DFT results

We ran WC on the (110) surface of Mg2RhAu (P4/mmm) (9.1 Å film) (remark: doubtful: it includes the strain energy of another functional's geometry) and found that its surface energy is 1.49 J/m2.

We ran r²SCAN+rVV10 on ilmenite nickel titanium trioxide(11-20) surface (R-3, no. 148) (7.5 Å film) (remark: not the ground state; doubtful: it includes the strain energy of another functional's geometry) and found that its surface energy is 1.81 J/m2.

We ran DFT (LDA) on MgZrNi2Bi2(110) surface (I-42d, no. 122) (4.4 Å film) (remark: doubtful: it includes the strain energy of another functional's geometry) and found that its surface energy is 1.26 J/m2.

We ran rev-vdW-DF2 on the (010) surface of dinickel silicide (Ni2Si) (Pmmn, no. 59) (9.4 Å film) (remark: doubtful: it includes the strain energy of another functional's geometry) and found that its surface energy is 2.15 J/m2.

We ran CHGNet 0.3.0 (machine-learned potential) on BaVAs2O8(100) surface (C2/m, no. 12) (12.3 Å film) and found that its surface energy is 0.59 J/m2.

We ran HSE12 on the (110) surface of Sc5FeZn4 (P4/mmm) (9.1 Å film) (remark: doubtful: it includes the strain energy of another functional's geometry) and found that its surface energy is 1.18 J/m2.

When the (110) surface of Pb2CdSeTe2 (C2/m) (8.3 Å film) is calculated with DFT-PBEsol, the surface energy is 0.25 J/m2.

We ran PET-OMat-S (machine-learned potential) on ScTi3(001) surface (Pmmn, no. 59) (10.4 Å film) and found that its surface energy is 1.35 J/m2.

When the (010) surface of copper germanium sulphide (Cu2GeS3) (Imm2, no. 44) (22.1 Å film) is calculated with r²SCAN+SOC (remark: doubtful: it includes the strain energy of another functional's geometry), the surface energy is 0.38 J/m2.

When GdPt2Ge2(100) surface (P4/nmm, no. 129) (6.4 Å film) is calculated with DFT-HSE06 (remark: doubtful: it includes the strain energy of another functional's geometry), the surface energy is 1.22 J/m2.

When Cs2BiF6(10-10) surface (P-3m1, no. 164) (16.8 Å film) is calculated with DFT-HSE06 (remark: doubtful: it includes the strain energy of another functional's geometry), the surface energy is 0.13 J/m2.

We ran PBEsol+D3(BJ) on AgZnGaSe3(010) surface (Cm, no. 8) (6.0 Å film) (remark: doubtful: it includes the strain energy of another functional's geometry) and found that its surface energy is 0.67 J/m2.

We ran DFT-PBEsol on TiNi4(110) surface (I4/m, no. 87) (15.9 Å film) and found that its surface energy is 2.76 J/m2.

When the (100) surface of BaNiSi (P4/nmm) (8.0 Å film) is calculated with DFT-r2SCAN, the surface energy is 0.79 J/m2.

We ran DFT-HSE06 on the (11-20) surface of KScSeTe (R3m) (6.1 Å film) and found that its surface energy is 0.49 J/m2.

When ZnBi2O4(010) surface (C2/m, no. 12) (5.1 Å film) is calculated with BEEF-vdW (remark: doubtful: it includes the strain energy of another functional's geometry), the surface energy is 0.68 J/m2.

When Ba5Bi2O2(010) surface (C2/m, no. 12) (8.3 Å film) is calculated with DFT-PBEsol, the surface energy is 0.46 J/m2.

When Cd3HgZnS5(11-20) surface (R3m, no. 160) (6.1 Å film) is calculated with r²SCAN+D3(BJ)-ATM, the surface energy is 0.53 J/m2.

We ran DFT-r2SCAN on the (010) surface of HgZn4S3Te2 (Cm) (4.1 Å film) and found that its surface energy is 0.24 J/m2.

When LaNiAu2(001) surface (Cmcm, no. 63) (11.2 Å film) is calculated with DFT-HSE06 (remark: doubtful: it includes the strain energy of another functional's geometry), the surface energy is 1.11 J/m2.

We ran rev-vdW-DF2 on SrIn2Bi(001) surface (Pmmn, no. 59) (15.2 Å film) (remark: doubtful: it includes the strain energy of another functional's geometry) and found that its surface energy is 0.57 J/m2.

We ran MACE-MPA-0 (machine-learned potential) on the (110) surface of LiMoOsAl (F-43m) (10.6 Å film) and found that its surface energy is 1.87 J/m2.

When the (110) surface of MgInSnBi (P4mm) (14.6 Å film) is calculated with DFT-HSE06 (remark: doubtful: it includes the strain energy of another functional's geometry), the surface energy is 0.36 J/m2.

We ran SOGGA on Hf2AlN(11-20) surface (R-3m, no. 166) (7.9 Å film) (remark: doubtful: it includes the strain energy of another functional's geometry) and found that its surface energy is 2.28 J/m2.

We ran DFT-PBEsol on Ru2NiGeSi2(110) surface (P4/mmm, no. 123) (4.2 Å film) and found that its surface energy is 1.46 J/m2.

When TaNi4Ga(010) surface (C2/m, no. 12) (7.8 Å film) is calculated with DFT-HSE06 (remark: doubtful: it includes the strain energy of another functional's geometry), the surface energy is 2.36 J/m2.

We ran DFT-PBEsol on Nb3Ni2(110) surface (I4/mmm, no. 139) (4.5 Å film) and found that its surface energy is 2.25 J/m2.

We ran SevenNet-l3i5+D3(BJ) (machine-learned potential) on HoOH(110) surface (F-43m, no. 216) (9.2 Å film) and found that its surface energy is 1.21 J/m2.

When Ta2WAl(110) surface (P4/mmm, no. 123) (9.4 Å film) is calculated with vdW-DF3-opt2 (remark: doubtful: it includes the strain energy of another functional's geometry), the surface energy is 2.36 J/m2.

We ran DFT-PBEsol on the (110) surface of WPt3Cu2 (P4/mmm) (5.9 Å film) and found that its surface energy is 2.51 J/m2.

When MoCr(010) surface (Cmmm, no. 65) (6.4 Å film) is calculated with PET-OMat-S (machine-learned potential), the surface energy is 2.75 J/m2.

When the (100) surface of Zr2AuAg (I4/mmm) (4.2 Å film) is calculated with HISS (remark: doubtful: it includes the strain energy of another functional's geometry), the surface energy is 1.42 J/m2.